Computed values

Crystal & Functional & Remark & Segregation energy relative to the most stable site in bulk Cu (negative = favourable) [eV] \\
\hline
Ru diffusion along the Σ3(112)[1$\bar{1}$0] symmetric tilt GB in fcc Cu & RPBE & the same calculation in r2SCAN missed its lab check & -0.04 \\